Simulation summary

When CGe2Pb3Si2 (Cm, monoclinic) is calculated with PET-MAD-S 1.6 (machine-learned potential), the bulk modulus is 62 GPa.